Simulation summary

Task: estimate the HSE06 on r2SCAN+rVV10 geometries result for O-deficient Ca-doped monoclinic ZrO2 (P21/c), 3.12% of cations replaced by Ca, 1.56% of O sites vacant to balance the dopant and 3.12% more vacant and uncompensated (stress-free, one quasi-random Zr31CaO61 cell) (remark: not checked against measurements).
Answer: HOMO energy relative to the polar Pca2_1 phase, anion-aligned 0.86 eV and CBM relative to the polar Pca21 phase's CBM, anion-aligned -0.07 eV

Q: What does RPBE give for cluster of 6 Pd atoms on Ir(111) (unreacted with the surface) (remark: the same calculation in r2SCAN+rVV10 missed its lab check; a larger cell may hold a lower, longer shape)?
A: The energy of the non-flat (heaped or upright) geometry referenced to the flat-lying geometry is 1.01 eV.

Q: What does r2SCAN+rVV10 give for a single Co adatom on Cu(111) with 0.25 ML Pt substituted into the top layer (remark: the added element's arrangement is assumed)?
A: The dTS(ad–Cu), shortest, lowest-barrier hop is 2.34 angstrom, the vertical distance above the clean surface's outermost atom at the saddle of the minimum-barrier hop is 1.77 angstrom, the QTAIM (Bader) charge at the saddle point of the lowest-barrier hop is 0.31 e and the size of the adatom's Hirshfeld spin moment at the activated state of the easiest hop is 2.11 μ_B.

Q: What does r2SCAN+rVV10 + transition-state theory with a kT/h prefactor give for a normally bonded Ge-Ge pair close to the interface in GeO2-on-Ge(001) model 2 (0.0 Å into the Ge from interface 1, total charge 0, reaction: Ge-Ge + H2O → Ge-OH + H-Ge) (remark: one path at one site in one model; the bonds that change differ from those named; not checked against measurements)?
A: The decadic logarithm of the forward rate constant in 1/s, corrected for zero-point energy, at 125 °C is -7.2, the decadic logarithm of the forward rate constant in 1/s, corrected for zero-point energy, at 400 °C is 1.3, the log10 of the ZPE-corrected reverse rate constant in s⁻¹ at 125 °C is 1.0 and the log10 of the ZPE-corrected reverse rate constant in s⁻¹ at 400 °C is 6.1.

Task: estimate the HSE06 ΔSCF on r2SCAN geometries result for Ca on Ga's site next to F on N's site in wurtzite GaN (P63mc) (charge +1, atom: N with 3 Ga at 1.89 to 1.90 Å and 1 Ca at 2.21 Å, 2.2 Å from the defect) (remark: such values missed their lab check).
Answer: ΔBE(N 1s) vs. defect-free bulk -0.60 eV

Q: What does r2SCAN+rVV10 with HSE06 band edges give for an Ag-for-Sb substitution in stibnite antimony sulfide (Pnma, #62) (on the 4c site with 6 S neighbours at a mean 2.84 Å) (remark: a lower state may be missing; less sure for a partly filled d or f shell)?
A: The trap level Et − Ev (2+/0) is 0.34 eV and the trap depth Ec − Et (2+/0) is 1.48 eV.

Task: estimate the DFT-HSE06 result for a Gd-for-Nb substitution in rhombohedral LN (R3c, #161) (remark: the host's gap is unsure; 4f levels left out).
Answer: trap level Et − Ev (4+/2+) 1.45 eV, trap depth Ec − Et (4+/2+) 3.68 eV, trap level Et − Ev (2+/2−) 1.46 eV and trap depth Ec − Et (2+/2−) 3.67 eV

Task: estimate the DFT-r2SCAN result for Pca2₁ ZrO2 with 12.5% Sc on cation sites, compensated by vacancies on 3.12% of O sites ((001) film at +2% biaxial strain, one quasi-random Zr28Sc4O62 cell, single domain, axis 1 the long one and 3 along the polarization as counted from fluorite) (remark: not checked against measurements; the polar phase is strongly distorted).
Answer: piezoelectric modulus d33,f of a laterally clamped film along the surface normal -4.51 pm/V